Sr2PrSbO6 (space group P21/c) was studied in hybrid DFT (HSE06), where its calculated energy separation between the highest filled and lowest empty states equals 4.171 eV and its largest local magnetic moment (spin contribution) equals 1.895 μ_B.

Within DFT (r2SCAN), Zr4CoRu3Si4 (space group P-1) is found to have an electronic DOS in a window of about ±0.4 eV centered on the Fermi energy of 0.507 states/eV per atom and a mixing energy relative to ZrCoSi and ZrRuSi in the Cmcm structure of -0.544 meV per atom.